With r²SCAN+rVV10 with HSE06 band edges, we obtain for interstitial H in Cd4TeSeS2 in I-42m (in the growth that favours it most) a formation energy with the Fermi level at midgap of 1.12 eV.